DFT results

Compound & Case & Functional & Remark & Result \\
\hline
the aqueous cleavage of the Ga-O bond of Ga(OH)2(H2O)-OSi(OH)3 (a cluster model of a silicate of Ga) by H2O2 (keeping its O-O bond) & 3 further explicit waters, etchant at 1 mol/L, a path on which the metal first binds the new group & ωB97M-V/SMD//B3LYP-D4 & this method missed its lab check; the metal has fewer neighbors than in many solids, so may react far more easily than its film; the metal may hold too few waters; ωB97M-V's barriers on metals are below measured ones; forms with a further bridge, which can be much lower, were left out & gas-phase electronic contribution to ΔG‡ at 25 °C 51.1 kJ/mol; implicit solvation term in ΔG‡ (25 °C) -6.2 kJ/mol; zero-point component ΔE_ZPE of the Gibbs activation energy at 25 °C -1.0 kJ/mol; ΔH‡_thermal (25 °C, excl. ZPE) -1.9 kJ/mol; -TΔS term in the Gibbs free energy barrier at 25 °C 3.8 kJ/mol \\
Ti–N bond cleavage in TiF₃-NHTi(OH)₃ (a cluster model of an oxidized titanium nitride surface) by HF in aqueous solution & 3 additional explicit water molecules, 1 M etchant, pathway in which the metal first binds the incoming group & ωB97M-V/SMD//B3LYP-D4 & this method missed its lab check; the metal has fewer neighbors than in many solids, so may react far more easily than its film; the metal may hold too few waters; ωB97M-V's barriers on metals are below measured ones; forms with a further bridge, which can be much lower, were left out & gas-phase electronic contribution to ΔG‡ at 25 °C 49.0 kJ/mol; implicit solvation term in ΔG‡ (25 °C) -2.9 kJ/mol; zero-point component ΔE_ZPE of the Gibbs activation energy at 25 °C -9.0 kJ/mol; ΔH‡_thermal (25 °C, excl. ZPE) 1.8 kJ/mol; -TΔS term in the Gibbs free energy barrier at 25 °C -4.2 kJ/mol \\
the aqueous cleavage of the Zr-O bond of Zr(OH)3-OZr(OH)3 (a cluster model of ZrO2) by F⁻ & 1 further explicit water, etchant at 1 mol/L, a path on which the metal first binds the new group & ωB97M-V/SMD//B3LYP-D4 & this method missed its lab check; the metal has fewer neighbors than in many solids, so may react far more easily than its film; the metal may hold too few waters; with so few waters the barrier may be far off; ωB97M-V's barriers on metals are below measured ones; forms with a further bridge, which can be much lower, were left out & gas-phase electronic contribution to ΔG‡ at 25 °C 39.2 kJ/mol; implicit solvation term in ΔG‡ (25 °C) 15.0 kJ/mol; zero-point component ΔE_ZPE of the Gibbs activation energy at 25 °C 1.5 kJ/mol; ΔH‡_thermal (25 °C, excl. ZPE) -4.9 kJ/mol; -TΔS term in the Gibbs free energy barrier at 25 °C 10.5 kJ/mol \\
Zn-O bond breaking in Zn(OH)(H₂O)₂-OSn(OH)₃ by aqueous oxalic acid, (COOH)2, as a cluster model of an oxide of In, Ga, Zn or Sn (IGZO, ITO and the like) & 3 additional explicit water molecules, 1 M etchant, pathway in which the metal first binds the incoming group & ωB97M-V/SMD//B3LYP-D4 & this method missed its lab check; the metal has fewer neighbors than in many solids, so may react far more easily than its film; the metal may hold too few waters; ωB97M-V's barriers on metals are below measured ones; forms with a further bridge, which can be much lower, were left out & gas-phase electronic contribution to ΔG‡ at 25 °C -39.3 kJ/mol; implicit solvation term in ΔG‡ (25 °C) 53.3 kJ/mol; zero-point component ΔE_ZPE of the Gibbs activation energy at 25 °C -4.0 kJ/mol; ΔH‡_thermal (25 °C, excl. ZPE) 0.2 kJ/mol; -TΔS term in the Gibbs free energy barrier at 25 °C -0.4 kJ/mol \\
oxidation of the Si-Si bond in the silicon cluster model SiF₃-SiH₂F by H₂O₂ in aqueous solution & 3 additional explicit water molecules, 1 M etchant, stepwise oxidation & ωB97M-V/SMD//B3LYP-D4 & this method missed its lab check & gas-phase electronic contribution to ΔG‡ at 25 °C -30.0 kJ/mol; implicit solvation term in ΔG‡ (25 °C) 13.5 kJ/mol; zero-point component ΔE_ZPE of the Gibbs activation energy at 25 °C 1.2 kJ/mol; ΔH‡_thermal (25 °C, excl. ZPE) -1.4 kJ/mol; -TΔS term in the Gibbs free energy barrier at 25 °C 55.7 kJ/mol \\
Si-Si bond oxidation in an aqueous medium with ClO⁻ as the oxidant (silicon represented by a Si(SiH₃)(OH)₂-SiH₃ cluster) & concerted oxidation with 3 additional explicit waters, etchant concentration 1 mol L⁻¹ & ωB97M-V/SMD//B3LYP-D4 & this method missed its lab check; only the oxidant's O transfer was searched, and its Cl transfer may be much faster & gas-phase electronic contribution to ΔG‡ at 25 °C -85.0 kJ/mol; implicit solvation term in ΔG‡ (25 °C) 53.1 kJ/mol; zero-point component ΔE_ZPE of the Gibbs activation energy at 25 °C 12.9 kJ/mol; ΔH‡_thermal (25 °C, excl. ZPE) -2.8 kJ/mol; -TΔS term in the Gibbs free energy barrier at 25 °C 61.4 kJ/mol \\
the aqueous cleavage of the Y-O bond of Y(OH)2(H2O)-OSi(OH)3 (a cluster model of a silicate of Y) by HF2⁻ & 3 further explicit waters, etchant at 1 mol/L, a path on which the metal first binds the new group & ωB97M-V/SMD//B3LYP-D4 & this method missed its lab check; the metal has fewer neighbors than in many solids, so may react far more easily than its film; the metal may hold too few waters; ωB97M-V's barriers on metals are below measured ones; forms with a further bridge, which can be much lower, were left out & gas-phase electronic contribution to ΔG‡ at 25 °C 49.1 kJ/mol; implicit solvation term in ΔG‡ (25 °C) -15.4 kJ/mol; ΔH‡_thermal (25 °C, excl. ZPE) -2.3 kJ/mol; -TΔS term in the Gibbs free energy barrier at 25 °C 4.6 kJ/mol \\
aqueous-phase germanium–oxygen bond cleavage by H₃PO₄ in germanium modeled as the GeH(GeH₃)₂–OH cluster & associative pathway, 3 additional explicit waters, etchant concentration 1 mol/L & ωB97M-V/SMD//B3LYP-D4 & this method missed its lab check; rough, as its top isn't a saddle & gas-phase electronic contribution to ΔG‡ at 25 °C -0.1 kJ/mol; implicit solvation term in ΔG‡ (25 °C) -7.7 kJ/mol; zero-point component ΔE_ZPE of the Gibbs activation energy at 25 °C 4.9 kJ/mol; ΔH‡_thermal (25 °C, excl. ZPE) 2.0 kJ/mol \\
Si–N bond rupture upon H₃PO₄ attack on the silicon nitride model compound Si(OH)₃-NH₂ in aqueous media & no explicit water beyond the model, etchant concentration 1 mol·L⁻¹, associative mechanism & ωB97M-V/SMD//B3LYP-D4 & this method missed its lab check; ωB97M-V's Si-N barriers are far below those from measured etch rates & gas-phase electronic contribution to ΔG‡ at 25 °C 21.7 kJ/mol; implicit solvation term in ΔG‡ (25 °C) 21.8 kJ/mol; zero-point component ΔE_ZPE of the Gibbs activation energy at 25 °C -14.8 kJ/mol; ΔH‡_thermal (25 °C, excl. ZPE) 4.5 kJ/mol; -TΔS term in the Gibbs free energy barrier at 25 °C -11.4 kJ/mol \\
the aqueous cleavage of the Mo-N bond of MoO2(OH)-NHMoO2OH (a cluster model of the oxidised surface of a nitride of Mo) by H3PO4 & 3 further explicit waters, etchant at 1 mol/L, a path on which the metal first binds the new group & ωB97M-V/SMD//B3LYP-D4 & this method missed its lab check; rough, as its top isn't a saddle; the metal has fewer neighbors than in many solids, so may react far more easily than its film; the metal may hold too few waters; ωB97M-V's barriers on metals are below measured ones; forms with a further bridge, which can be much lower, were left out & gas-phase electronic contribution to ΔG‡ at 25 °C 54.6 kJ/mol; implicit solvation term in ΔG‡ (25 °C) -22.1 kJ/mol; zero-point component ΔE_ZPE of the Gibbs activation energy at 25 °C -6.6 kJ/mol; ΔH‡_thermal (25 °C, excl. ZPE) 2.6 kJ/mol; -TΔS term in the Gibbs free energy barrier at 25 °C -7.4 kJ/mol \\
reaction of the OH⁻ anion with Cd(OH)(H₂O)₂–SeH (model compound for CdSe) that cleaves the Cd–Se linkage in water & with 3 extra water molecules treated explicitly, 1 mol L⁻¹ etchant, via hydrolysis & ωB97M-V/SMD//B3LYP-D4 & this method missed its lab check; the metal has fewer neighbors than in many solids, so may react far more easily than its film; the metal may hold too few waters; ωB97M-V's barriers on metals are below measured ones & gas-phase electronic contribution to ΔG‡ at 25 °C 127.8 kJ/mol; implicit solvation term in ΔG‡ (25 °C) -63.3 kJ/mol; zero-point component ΔE_ZPE of the Gibbs activation energy at 25 °C -4.7 kJ/mol; ΔH‡_thermal (25 °C, excl. ZPE) 1.5 kJ/mol; -TΔS term in the Gibbs free energy barrier at 25 °C -3.5 kJ/mol \\
Ge-H scission in the SiGe cluster model Ge(SiH₃)₃-H by H2O, assisted by H₃PO₄, in water & with 3 extra water molecules treated explicitly, 1 mol L⁻¹ etchant, direct pathway involving no adduct & ωB97M-V/SMD//B3LYP-D4 & this method missed its lab check; ωB97M-V's barriers for Ge and SiGe are far above those from measured etch rates & gas-phase electronic contribution to ΔG‡ at 25 °C 66.1 kJ/mol; implicit solvation term in ΔG‡ (25 °C) 32.3 kJ/mol; zero-point component ΔE_ZPE of the Gibbs activation energy at 25 °C -3.2 kJ/mol; ΔH‡_thermal (25 °C, excl. ZPE) 1.2 kJ/mol; -TΔS term in the Gibbs free energy barrier at 25 °C 53.9 kJ/mol \\